DFT results

(100) Ca3Ni4O32S8Zn surface [C2/m] | r2SCAN+U (remark: perhaps lowered by a distortion) | specific surface energy: 0.72 J/m²
(42-1) monoclinic Gd2MoO6 surface | r2SCAN+U+rVV10 | specific surface energy: 1.03 J/m²
(001) HgNi2O4 surface [I41/amd] | r2SCAN+U+rVV10 (remark: may be polar) | specific surface energy: 1.10 J/m²
(001) beta-Bi2O3 surface | r²SCAN | specific surface energy: 0.39 J/m²
(111) Al3Ba2Si surface [Pmm2] | r²SCAN | specific surface energy: 0.71 J/m²
(-411) Al8In3NdSb12 surface [P1] | r²SCAN | specific surface energy: 0.55 J/m²
(001) B2C6Ca surface [Cmcm] | r²SCAN | specific surface energy: 0.97 J/m²
(01-12) CoNiSi4 surface [R-3m], spin-unpolarized | GGA-PBEsol | specific surface energy: 1.50 J/m²
(100) F8Mn3Tl2 surface [Cmmm] | r2SCAN+U | specific surface energy: 0.40 J/m²
(11-20) Cu3SSe3Ta surface [R3m] | r²SCAN | specific surface energy: 0.60 J/m²
(111) Ce2Cu2Zn surface [C2/m] | r²SCAN | specific surface energy: 1.13 J/m²
(211) Gd2HgS4 surface [Fd-3m] | r²SCAN | specific surface energy: 0.63 J/m²